Computed values

crystal & symmetry & case & method & remark & result \\
\hline
tetragonal Ga$_{6}$AlN$_{7}$ & I$\bar{4}$m2 & carbon substitutional on nitrogen (site 2 of 4), 7.14% C & HSE06 & doubtful: the run may have ended in a false, metastable or unconverged electronic or spin state & computed widest gap in the density of states around E$_{F}$ 2.507 eV; M$_{tot}$ per cell 0.333 Bohr magnetons; maximum local spin moment 0.102 Bohr magnetons \\
cubic ThPdPb & F$\bar{4}$3m & - & WC & - & computed widest gap in the density of states around E$_{F}$ 0.234 eV; computed electronic gap between occupied and empty levels 0.234 eV \\